harmonic transition-state theory on RPBE//rev-vdW-DF2 gives the reaction Mo((CH3)3CN)2(N(CH3)2)2* → Mo((CH3)3CN)2(N(CH3)2)* + N(CH3)2* on Mo(110) precovered with 4.6 NH per nm² (simulation cell of 1.75 nm² in the surface plane) (remark: may be too fast, as any rise to the separated fragments isn't counted) a log10 of the reactive sticking coefficient at 300 °C, neglecting site blocking by the layer of -23.0. harmonic transition-state theory on r2SCAN+rVV10//rev-vdW-DF2 predicts that N$_2$H$_4$* dissociation into NH$_2$NH* + H* on the Rh(111) surface at an acac coverage of 1.3 nm⁻² (1.57 nm² cell, acac: acetylacetonate) (remark: the same calculation in rev-vdW-DF2 missed its lab check on clean surfaces' barriers; any barrier to entering the layer is left out; the slab's lower magnetic state isn't used) has a log10 of the reactive sticking coefficient at 300 °C, neglecting site blocking by the layer of 0.0. harmonic transition-state theory on rev-vdW-DF2 predicts that the reaction Ru(cymene)(chd)* → Ru(cyclo[CH2CHCHCHCHCH])(cymene)* + H* on Ru(0001) precovered with 10.1 H per nm² (1.59 nm² cell, chd: 1,3-cyclohexadiene, cymene: p-cymene) (remark: this method missed its lab check on clean surfaces' barriers; the search may have missed a lower arrangement of the layer; any barrier to entering the layer is left out; may be too fast, as any rise to the separated fragments isn't counted) has a log10 of the reactive sticking coefficient at 300 °C, neglecting site blocking by the layer of 0.0.